Task: estimate the v2-sregTM result for a (10-10) film of Y3Pt2AuZn3 (about 13 Å thick, with La for the outermost Y).
Answer: mean density of states in a window of roughly ±0.2 eV centred on E_F 0.739 states/eV per atom

Q: What does r²SCAN give for a N atom occupying an O lattice site (3-fold site) in PdAgO3 [Cmmm, No. 65] (1 in 18)?
A: The lattice parameter a is 7.269 Å, the unit-cell parameter b is 10.41 Å, the lattice parameter c is 3.099 Å, the mean dopant–neighbour distance over the 3 closest atoms is 2.005 Å and the atomic volume change ΔΩ/Ω_0 is -0.348 %.

Task: estimate the r2SCAN+SOC result for WPd3Cu2 [P4/mmm] (remark: doubtful: it includes the strain energy of another functional's geometry).
Answer: ΔH_f -0.05 eV atom⁻¹

Task: estimate the HSE result for the (10-10) Y3Ag3Si2Ge surface [P-62m, No. 189] (6.0 Å film).
Answer: mean density of states in a window of roughly ±0.2 eV centred on E_F 0.236 states/eV per atom

Task: estimate the r²SCAN result for V2ReMoS8 [Pmm2, No. 25].
Answer: mean density of states in a window of roughly ±0.4 eV centred on E_F 0.286 states/eV per atom

Task: estimate the OFR2 result for SrCdAsI [R-3m, No. 166].
Answer: direction-averaged hole mass m_h (harmonic mean) 0.325 m_0

Task: estimate the HSE result for CoFe3PtNi3 [Cm, No. 8].
Answer: mean density of states in a window of roughly ±0.4 eV centred on E_F 0.341 states/eV per atom, degree of spin polarisation around E_F -40.60 % and maximum site-projected spin moment 3.293 μB

Q: What does N12 give for a neutral vacant Ag site (site 1 of 2) in Ag2SnAsSe4 [P1, No. 1] (32-atom cell) (remark: doubtful: the cells may differ in a second way, such as a distortion that only some of them made, so their differences needn't come from the stated change)?
A: The mean density of states in a window of roughly ±0.4 eV centred on E_F is 0.315 states/eV per atom.

Q: What does r²SCAN give for a S atom occupying a Br lattice site (site 1 of 2) in Sc4BBr3Cl2 [P-1, No. 2] (1 in 9)?
A: The energy of substitution is -0.14 eV.

Task: estimate the DFT-LDA result for a neutral Li interstitial in AlCl3 [R-3] (32-atom cell) (remark: doubtful).
Answer: total spin magnetic moment of the cell 0.003 μB and maximum site-projected spin moment 0.000 μB

Task: estimate the DFT-LDA result for a freestanding sheet of ScGeTe3 [P2_1/m, No. 11] (1 layer) (remark: doubtful: it includes the strain energy of another functional's geometry).
Answer: ΔH_f -0.54 eV atom⁻¹

Task: estimate the r²SCAN result for the (010) Ti3VC2N2 surface [C2/m, No. 12] (7.5 Å film).
Answer: E_vac − E_F 3.58 eV